Calculated properties

HSE06 on r2SCAN geometries run on amorphous In-Ga oxide (In:Ga = 3:1), H atom (of a hydroxyl; nearest O at 0.968 and 2.55 Å; its O has In at 2.14 Å (which has 6 O), In at 2.31 Å (6 O)) at interstitial H (charge -1; as a hydroxyl; nearest metals In at 2.6 Å, Ga at 2.8 Å, Ga at 2.8 Å, In at 2.9 Å and Ga at 3.0 Å) (remark: such values missed their lab check, which had only other elements; a learned potential made the glass; it may ionize in a larger cell; metals trap two of the electrons, and in HSE06 such forms are almost never as stable as charge +1) finished: quadrupolar coupling C_Q(²H) = 0.300 MHz, EFG asymmetry parameter η = 0.02
DFT-HSE06 run on wurtzite gallium nitride, Ge_N center, most stable geometry for each charge state (remark: not checked against measurements) finished: (0/-1) charge transition level above the VBM at -1.5% hydrostatic volume change = 1.926 eV, (0/-1) charge transition level above the VBM at +1.5% hydrostatic volume change = 1.877 eV, defect level E(0/-1) − E_v, (001) biaxial strain of -2% = 1.982 eV, defect level E(0/-1) − E_v, (001) biaxial strain of +2% = 1.835 eV, CTL (0/-1) from the valence band edge at -1% strain, [100] uniaxial loading, most favourable orientation = 1.932 eV, CTL (0/-1) from the valence band edge at +1% strain, [100] uniaxial loading, most favourable orientation = 1.895 eV
DFT-HSE06 run on c-boron nitride, C_B center, charge 0, spin 1/2, about C3v symmetry, nucleus: B with 4 N at 1.55 to 1.60 Å, 2.56 Å from the atom with the most spin, mean of 6 alike (remark: this charge is never the stable one; in a test radical the isotropic part was over 25% off the all-electron value) finished: ¹¹B Fermi contact term A_iso = 4.51 MHz, axial part b of the boron-11 hyperfine tensor (where A∥ = a + 2b) = 1.13 MHz
ωB97M-V//ωB97X-D3(BJ) run on gaseous MoCpBr2⁻, triplet, anion of: dibromo(cyclopentadienyl)molybdenum finished: E_elec(S = 2) − E_elec(S = 1) = 0.24 eV
rev-vdW-DF2 with HSE06 band edges run on PZT 50/50 (space group R3m), Nb_Zr center, atoms exchanged with reservoirs of the pure elements (remark: not checked against measurements) finished: formation energy (E_F = E_g/2) = 1.29 eV, stable charge state q at midgap E_F = 1 e
DFT-r2SCAN run on InGaZnO4 (space group P2/m), Al on Ga's site next to a vacancy of O, with its cations ordered, on the O site with 1 Ga + 3 In neighbours at a mean 2.15 Å, net spin 1 μB at charge +1 and 0 μB at charge 0, in a metastable form at charge 0 (remark: one charge is never the lowest (negative U); the pair isn't bound at some charges; one charge would lose its carrier to a band; such energies were too low in their lab check) finished: optical ionization energy (vertical) for electron detrapping from charge 0 = 0.72 eV, vertical emission energy for radiative hole capture at charge state 0 = 1.07 eV
RPBE at r2SCAN's lattice run on zircon-type hafnium silicate, nearest-neighbor V_Si–F_O pair, charge -3, Cs symmetry, atom: the defect's F, with 2 Hf and 1 O as neighbours finished: ω_E (stiffest axis, all other atoms clamped) = 491 cm^-1
CCSD(T)//ωB97X-D3(BJ) run on the gas-phase ion-pair formation e⁻ + YI2(OH) → YI(OH)⁺ + I⁻ + e⁻ (remark: not checked against measurements) finished: thermochemical threshold at 0 K = 7.07 eV
DLPNO-CCSD(T)/CBS//B3LYP-D4 plus ωB97M-V/SMD solvation run on the aqueous cleavage of the Si-O bond of Si(OSiH3)2(OH)-OH (a cluster model of SiO2) by HF, 3 further explicit waters, etchant at 1 mol/L, associative path (remark: this method missed its lab check) finished: Gibbs energy of activation at 25 °C taken as the largest increase from the reactants or any preceding minimum = 68.2 kJ/mol, log10 of the reaction rate per bond in 1/s from the Eyring equation at 25 °C with 1 M etchant = 0.8
PBE0-D3(BJ) run on gas-phase reaction SbH2(NiPr2) → SbH + HNiPr2 (remark: not checked against measurements) finished: reaction enthalpy change, ΔH_rxn (298 K) = 63.2 kJ/mol, ΔS of reaction at T = 298 K and p = 1 bar = 152 J/(mol K)
DFT-PBEsol run on nickel monosilicide (space group Pnma), randomly placed interstitial O atoms, defect-to-lattice-site ratio 6.2:100 (remark: a cell changed shape, which a film might not allow; not fully relaxed) finished: density ρ = 5.89 g/cm³, volumetric strain with respect to the ideal crystal with an equal number of sites (error bar of at least 0.5 percentage points) = 5.7 %
DFT-r2SCAN run on amorphous InGaO_x (In/Ga = 1/2), Ga atom (bonded to 5 O at 1.88 to 2.07 Å), pristine, quenched model 1 (remark: such values missed their lab check; a learned potential made the glass) finished: C_Q (e²qQ/h) of ⁷¹Ga = 23.8 MHz, EFG asymmetry parameter η = 0.28
DFT-r2SCAN run on V_O + H near the interface of a-HfO2 on a-InGaZnO4, 1.1 Å into the a-HfO2 from interface 1 (remark: one site in one model; a nearby site is lower; a lower state of another sort isn't counted; a lower structure may be missing; the passivant doesn't stay bonded at the defect; includes a wider rearrangement of the stack; not checked against measurements) finished: binding energy versus interstitial H 5.6 Å into amorphous HfO2, positive if bound, p-type limit with E_F at the a-InGaZnO4 VBM = 2.04 eV, E_b (positive if bound) vs. interstitial H 5.6 Å into amorphous HfO2, E_F at the conduction band minimum of amorphous InGaZnO4 = 2.04 eV
ωB97M-V without VV10//ωB97X-D3(BJ) run on gaseous ZnMe(CH2SiMe3), name: methyl(trimethylsilylmethyl)zinc finished: μ_tot = 0.36 D
r2SCAN on r2SCAN+rVV10 geometries run on non-crystalline SiO2 carrying 4.1 OH per nm² of surface, adsorbed product of the step OH* + MeSO3H → O3SMe* + H2O, adsorbed at an areal density of 0.69/nm² (remark: one small patch, and a learned potential made the glass; the surface is metastable, as it has a lower form; the product may have lower forms) finished: change in the vacuum energy level from the adsorbate-free to the adsorbate-covered surface = -0.36 eV
LC-ωPBE-D3(BJ)/SMD//B3LYP-D4 with no outer waters run on [Cu(H2O)4]⁺(aq) + C2H4NO2⁻(aq) ⇌ [Cu(C2H4NO2)(H2O)](aq) + 3 H2O, ligand, in any protonation state: glycinate (remark: the same calculation in ωB97M-V/SMD missed its lab check; the method's mean absolute error on like measurements is 8.8 log units) finished: log K for binding at 25 °C = 13.6
DFT-HSE06 run on diamond (carbon), nearest-neighbor H_i–Ge_C pair, most stable geometry for each charge state finished: relaxation volume at charge +1, Fermi level at the top of the valence band = 14.8 Å^3, relaxation volume in charge state +1 with the Fermi level at the conduction band minimum = 15.6 Å^3, minimum dE_f/dε over defect orientations for biaxial tensile strain in the (001) plane, q = +1, E_F at the VBM = -765 meV/%, (dE_f/dε_∥)_max over orientations, (001) biaxial strain, tension positive, q = +1, E_F = E_VBM = -761 meV/%, strain sensitivity of the defect formation energy under [110] uniaxial tensile stress, signed minimum over orientations (q = +1, Fermi level at VBM) = -444 meV/%, max. dE_f/dε over orientations (uniaxial stress ∥ [110], tensile ε > 0, q = +1, E_F = E_VBM) = -309 meV/%
transition-state theory on optB88-vdW//r2SCAN+rVV10 run on bare TiN(100) slab, reaction MoF6 → MoF5* + F* at a full inhibitor layer of butylphosphonic acid (bound by BuPO3H2 → PC4H10O3* + ½ H2; 5.6 per nm²), 1.78 nm² supercell, gas pressure 10 Pa (remark: not checked against measurements; from a constrained structure, not a true saddle; its electronic state is in doubt; the adsorbed precursor is ionized, so this holds only at about one per cell; with estimated vibrations) finished: log10 of the forward rate constant from the adsorbed state (s⁻¹) at 400 °C = -38.7
ωB97M-V//ωB97X-D3(BJ) run on gas-phase dissociation Ni(EtCp)H⁻ → Ni(EtCp) + H⁻ (remark: not checked against measurements; the double hybrid and the other functionals disagree) finished: dissociation energy D_0 = 3.31 eV
ωB97M-V//ωB97X-D3(BJ) run on gaseous WOF4(OMe2), name: (dimethyl ether)tetrafluorooxotungsten finished: ΔE for relaxation of the cation from the neutral geometry to a weakly bound fragment complex = -0.94 eV, anion energy change on optimisation from the neutral molecule's geometry = -0.57 eV
DFT-r2SCAN run on C49 hafnium disilicide (remark: not checked against measurements) finished: specific Sharvin conductance, (001) plane = 0.409 ×10¹⁵ S/m², specific Sharvin conductance, (100) plane = 0.356 ×10¹⁵ S/m², specific Sharvin conductance, (010) plane = 0.221 ×10¹⁵ S/m², specific Sharvin conductance, (110) plane = 0.351 ×10¹⁵ S/m², specific Sharvin conductance, (101) plane = 0.379 ×10¹⁵ S/m², specific Sharvin conductance, (011) plane = 0.402 ×10¹⁵ S/m²
scalar-relativistic Hartree-Fock run on two-atom system of uncharged Mg and Rb in free space, energies in the center-of-mass system, classical scattering by the repulsive branch of the lowest state identified (remark: not checked against measurements) finished: diffusion cross-section Q⁽¹⁾ at E = 100 eV = 3.80 Å², diffusion cross-section Q⁽¹⁾ at E = 300 eV = 2.01 Å², diffusion cross-section Q⁽¹⁾ at E = 1000 eV = 0.977 Å², diffusion cross-section Q⁽¹⁾ at E = 3000 eV = 0.442 Å²
r2SCAN+rVV10 run on P42/nmc tetragonal ZrO2, La on 6.25% of cation sites, compensating O vacancies on 1.56% of O sites, in-plane lattice fixed to the polar phase's (001) plane at -2% biaxial strain, most stable orientation of this phase, one Zr30La2O63 special quasirandom structure finished: mean Born dynamical charge of La = 4.29 e, mean Born dynamical charge of Zr = 5.41 e, mean Born dynamical charge of O = -2.71 e
DFT-HSE06 run on monoclinic hafnia, Fe_Hf center, total spin moment of 5 μB in the -1 charge state and 4 μB in the -2 charge state (remark: such values missed their lab check) finished: lattice relaxation energy in charge state -1, starting from the relaxed structure of charge state -2 = 0.94 eV, Huang–Rhys factor for lattice relaxation after the charge-state change -2 → -1, evaluated in charge state -1 = 17, ħω_eff, charge state q = -1, along the -1/-2 configuration coordinate = 49 meV, lattice relaxation energy in charge state -2, starting from the relaxed structure of charge state -1 = 0.94 eV, Huang–Rhys factor for lattice relaxation after the charge-state change -1 → -2, evaluated in charge state -2 = 17, ħω_eff, charge state q = -2, along the -1/-2 configuration coordinate = 47 meV